First-principles data

* CaMg3Pt2Ga2 (space group P3m1): DFT (PBEsol) shear modulus 38 GPa, Young's modulus E 95 GPa
* Ni₁₂TaTi₃ (space group Im3̄m): r²SCAN, from the Fermi surface mean free-carrier plasma frequency ωpl 3.00 eV
* RbBaBiF6 (space group Cm): r²SCAN+U formation energy per atom -3.2 eV/atom
* HgY₃Na₃O₇ (space group R3): hybrid DFT (HSE06) formation energy per atom -2.5 eV/atom
* In₆Pt₆Ni₄Zr₁₀Sb₃Te (space group P1): DFT (r2SCAN) average volume per atom 21 Å^3/atom
* Al₁₂O₁₇ (space group P6₃/mmc): DFT (r2SCAN) average volume per atom 11 Å^3/atom
* NdNiB (space group P4/nmm): DFT (r2SCAN) formation energy per atom -0.4 eV/atom
* Pa₃O (space group Immm): DFT (r2SCAN) magnetization M 0.0 Bohr magnetons per atom
* garnet-type Ga₃Sc₂Dy₃O₁₂: DFT (r2SCAN) r2SCAN high-frequency relative permittivity 3.92
* kyanite (Al₂SiO₅), ion: O, by: vacancy, directions: 1: r²SCAN (on a learned potential's structures, which DFT didn't relax again where its forces were small, with any size correction from that potential's own relaxations) (remark: here with no correction for the supercell's size) Em(V_O) along the lowest-barrier path 2.02 eV
* NbTaO₅ (space group Cm), (010) face: r²SCAN+rVV10 surface energy σ 1.1 J m-2
* Be₄Se₃S (space group P4̄3m), As substitutional on Se (AsSe): the study of a defect (r²SCAN, along one configuration coordinate) RT width of the acceptor PL band 0.40 eV, HR factor of the defect 6.5